First-principles data

r²SCAN gives the N interstitial at the (101) twin boundary of C54-type TiSi₂ (most stable interstitial site, one solute atom per 0.80 nm², with a the shortest axis and c the longest) (remark: not checked against measurements) a ΔE for moving the solute from an interstitial site in bulk TiSi₂ to the segregation site (negative = downhill) of -0.46 eV.